Simulation summary

* orthorhombic ZnGeSb2(120) in Pna2_1, no. 33: r²SCAN+rVV10 ionization potential 4.6 eV
* tetragonal AlMgPO in I-4m2, no. 119: r²SCAN+rVV10 calculated band gap 1.6 eV
* orthorhombic GeWO5 in P2_12_12_1, no. 19: r²SCAN+rVV10 V/N 15 Å3/atom
* tetragonal AlCu8Ni3Mn4 in P4/mmm, no. 123: DFT-r2SCAN (remark: the magnetic order is undecided) largest atomic magnetic moment 3.76 μ_B, saturation magnetization 0.00 T, modulus of the electron spin polarization P(E_F) 0.00 %, energy by which FM order is favored over the best competing order -4 meV per magnetic atom
* monoclinic TaSc2FeS6 in P2_1/m, no. 11: r²SCAN+rVV10 enthalpy of formation -1.5 eV per atom
* MnInO2(BO3) in Pnna: r²SCAN+U calculated density 5.38 g/cm3, signed distance to the hull of all other phases (positive above) 56 meV per atom
* Hg2Zn3O5 in Cmc21: r²SCAN+rVV10 magnetization M 0.0 μB/atom
* orthorhombic SnCa2S4 in Pbam, no. 55: r²SCAN+rVV10 calculated density 3.44 g/cm3, signed distance to the hull of all other phases (positive above) 17 meV per atom, atomization energy per atom 4.51 eV per atom [observed: SnCa2S4 (orthorhombic, Pnma): density = 2.9256 g/cm³ (calculated from X-ray cell)]